Simulation summary

Mn5Sn7 (I4mm), (312) surface
functional: r2SCAN
surface energy γ: 0.8 J m-2